Simulation summary

Formula & Space group & Case & Method & Theoretical band gap [eV] \\
\hline
NiPd$_2$CuSn$_4$ & C2/m & +1.2% uniaxial deformation along [001] & HSE06 & 0.00 \\